Simulation summary

Crystal	Symmetry	Case	Theory	Remark	Result
SmO(OH)	P21	-	HSE06	4f levels left out	calculated smallest direct band-gap energy Eg,dir 5.59 eV
RaTeI	Pnma	-	r2SCAN+rVV10 with independent particles and HSE06's gap, where absorption reaches 1 per μm	by direct transitions alone, 0.58 eV above the indirect gap	optical absorption edge taken at α = 1 μm⁻¹ 1.86 eV
AgMoO2(AsO4)	Pca21	-	r2SCANh	-	formation energy -1.43 eV per atom
NaCl-type potassium hydride	-	-	the Bethe-Salpeter equation (on r2SCAN's bands)	-	Eb^BSE (lowest singlet exciton) 1.068 eV; first bright exciton energy above S1 0.000 meV; total oscillator strength of the first bright excitonic transition 12.15 per nm³; ΔEST 440.6 meV
Ra2MoO5	Pna21	-	HSE06	-	calculated energy gap 4.31 eV
TiFeCo2	Fm-3m	-	r²SCAN	-	formation energy -0.31 eV per atom
Pt3Cd2Zn	P4/mmm	-	HSE06, intrinsic part, bands filled at 300 K	-	spin Hall conductivity σSH from the HSE06 hybrid functional 343 ħ/e S/cm; HSE06 spin Hall conductivity with spin polarization parallel to the spin current 9 ħ/e S/cm
TaMoRe2	Fm-3m	-	LDA	-	TD-DFT optical penetration depth δp at λ = 30.4 nm 8.3 nm; TD-DFT optical penetration depth δp at λ = 58.4 nm 5.3 nm; TDDFT reflectance at 30.4 nm 2.06 %; TDDFT reflectance at 58.4 nm 44.3 %
InAlTeO6	P312	temperature: 300, carriers: electrons, doping: 19	AMSET in r2SCAN with spin-orbit coupling	-	AMSET electron drift mobility at room temperature 139 cm² V⁻¹ s⁻¹; n-type Seebeck coefficient S (10¹⁹ cm⁻³, 300 K, AMSET) -129 μV/K; AMSET power factor at room temperature and optimal electron doping 3.3 μW/(cm K²)
Ti3Pd8In5	Pm-3m	-	r²SCAN	-	mass density 9.76 g/cc; energy above the convex hull of competing phases 5 meV per atom; cohesive energy (E_coh) 4.28 eV per atom; total density of states (TDOS) at EF 0.51 per eV per atom
Zr6PdAl	Pm-3	-	linear response in PBEsol	-	electron-phonon interaction constant λ 0.75
Pt2HfO6	P-31m	-	r²SCAN	-	mass density 10.78 g/cc; energy above the convex hull of competing phases 69 meV per atom; cohesive energy (E_coh) 5.48 eV per atom